CoAg (R-3m, No. 166), spins alternating (0001) planes by HSE06 (remark: doubtful: it includes the strain energy of another functional's geometry) => total energy with respect to the ferromagnetically initialised solution -106.0 meV per Co atom
LaCo2 (Fd-3m, No. 227), no spin by PBEsol => total energy with respect to the ferromagnetically initialised solution -0.21 meV per Co atom
La2Co2SiGeP2 (P21/m, No. 11), spins alternating (010) planes by HSE06 (remark: doubtful: it includes the strain energy of another functional's geometry) => total energy with respect to the ferromagnetically initialised solution 43.23 meV per Co atom
RbKCo4Te4 (C2/m), no spin by r2SCAN (remark: doubtful: it includes the strain energy of another functional's geometry) => total energy with respect to the ferromagnetically initialised solution 122.7 meV per Co atom